DFT results

Sr7CrTa4V4O24 [Cmm2] / HSE / theoretical band gap 2.32 eV
Cs2ZrO3 (cesium zirconate) [Cmcm] / HSE / theoretical band gap 5.42 eV
Ca4Ta2O9 (calcium tantalum oxide) [P3c1] / HSE / theoretical band gap 5.61 eV
Ca3SrSiTe2 [C2] / HSE / theoretical band gap 1.57 eV
SbI3Br2Cl6 [P-1] / HSE / theoretical band gap 1.81 eV
AuPd11GdCa3O16 [Cm] / HSE / theoretical band gap 0.27 eV
Rb2Si4O9 [P63/m] / HSE / theoretical band gap 6.66 eV
Ba2PO4I [Pbca] / HSE / theoretical band gap 5.52 eV
ZnBe3Se4 (zinc beryllium selenide) [Pmn21] / G0W0 with spin-orbit coupling / theoretical band gap 4.42 eV
K2Mo3S4 (potassium molybdenum sulfide) [R-3] / HSE / theoretical band gap 0.86 eV
HgAg2SiTe4 [I-4] / G0W0 with spin-orbit coupling / theoretical band gap 0.97 eV
Sn7GeW8O33 [P1] / r²SCAN+U / theoretical band gap 1.20 eV